1. SrCaSiO4 (P21/c): r2SCAN+rVV10 total magnetic moment per atom 0.00 μ_B/atom
2. inverse spinel NiFe2O4(121) slab (Imma): r2SCAN (remark: may be polar) surface energy γ 1.53 J/m2
3. orthorhombic NaHf2Ta4Bi2 (Amm2): r2SCAN formation energy -0.10 eV atom⁻¹
4. orthorhombic Sr2Bi2O7 (Imma): PBEsol total magnetic moment per atom 0.00 μ_B/atom
5. hexagonal Cu3Sc2AlO6 (P63/mcm): a fit to the RPA's screening (on r2SCAN's bands) screening parameter 1.37 Å⁻¹
6. monoclinic Ba4Be3SiO6N2 (C2/m): HSE06 calculated electronic band gap 3.84 eV
7. orthorhombic Y4Ni3Si (Pmm2): r2SCAN formation energy -0.51 eV atom⁻¹
8. Heusler TiMnCo2(210) slab: r2SCAN surface energy γ 2.71 J/m2
9. W2Si3 (I4/mmm): r2SCAN total magnetic moment per atom 0.00 μ_B/atom
10. triclinic GaAl2CrVSiO12 (P-1): r2SCAN crystal density 3.57 g/cm^3, decomposition energy ΔEd (compound minus competing phases) 52 meV/atom, cohesive energy (E_coh) 5.70 eV atom⁻¹
11. hexagonal CsLuO2 (P63/mmc): HSE06 calculated direct gap Eg^dir 4.43 eV, calculated SOC-corrected band gap 4.01 eV
12. tetragonal SrNdAlGeO6(100) slab (P4/n): r2SCAN surface energy γ 1.49 J/m2
13. wurtzite-stannite Cu2ZnSiSe4: r2SCAN calculated direct gap Eg^dir 0.92 eV; vs lab value: smallest direct gap 2.35 eV (wurtz-stannite, 300 K)
14. triclinic TiTa2O7 (P-1): HSE06 formation energy -3.03 eV atom⁻¹
15. tetragonal LiLu2I3 (I4/mmm): r2SCAN shear elastic modulus 15 GPa, Young's modulus (Y) 37 GPa
16. rock-salt PbSe (Fm-3m): vdW-DF3-opt2 crystal density 8.16 g/cm^3, decomposition energy ΔEd (compound minus competing phases) -306 meV/atom; vs lab value: density 8.274 g/cm³ (NaCl type, 300 K)
17. Ba2GaNbO6 (Fm-3m): HSE06 calculated direct gap Eg^dir 4.83 eV, calculated SOC-corrected band gap 4.80 eV
18. orthorhombic Hg2AsCl (Pmma): r2SCAN+rVV10 volume 27.7 Å³/atom
19. orthorhombic NaCdZn2GaSe4S (P212121): r2SCAN K0 45 GPa
20. monoclinic Ta2V3S8 (C2/m): r2SCAN K0 71 GPa
21. cubic Ba3ThB24 (Im-3m): r2SCAN formation energy -0.51 eV atom⁻¹
22. tetragonal TlCa2Mo2ReO12 (I41/a): r2SCAN elongation of the equilibrium morphology 1, flatness of the minimum-surface-energy crystal shape 1.56, dominant facet family's share of the equilibrium crystal shape (ECS) area 39 %, mean specific surface energy of the Wulff polyhedron 0.34 J/m2, ΔEf (5 nm particle) -2.310 eV atom⁻¹, sphericity (Wulff construction) 0.90
23. orthorhombic Sr2PtO3 (Ama2): r2SCAN+rVV10 shear elastic modulus 53 GPa, Young's modulus (Y) 136 GPa
24. trigonal Ba6HfSn5O18 (P-3m1): HSE06 calculated electronic band gap 3.20 eV
25. tetragonal V5Mn4Fe2 (P4/mmm): r2SCAN K0 105 GPa
26. tetragonal FeRh(112) slab (P4/nmm): r2SCAN surface energy γ 2.41 J/m2
27. rhombohedral Cr2GeC (R-3m): r2SCAN shear elastic modulus 82 GPa, Young's modulus (Y) 205 GPa; vs lab value: Cr2GeC (211 MAX phase, P63/mmc): shear modulus 80 GPa; Cr2GeC (P63/mmc): Young's modulus 245 GPa
28. trigonal Na2ThN2 (P-3m1): HSE06 calculated electronic band gap 2.86 eV
29. tetragonal Sc4Pt3Sn (P4/mmm): r2SCAN total magnetic moment per atom 0.00 μ_B/atom
30. hexagonal Ra3SnO (P63/mmc): HSE06 total magnetic moment per atom 0.00 μ_B/atom
31. chalcopyrite AgGaSe2(110) slab, slab: large: the study of adsorption in HSE06 (starting from r2SCAN's structures) ΔE_H* (HSE06) 0.92 eV
32. BiVMoO7 (P-1): r2SCAN+rVV10 formation energy -2.12 eV atom⁻¹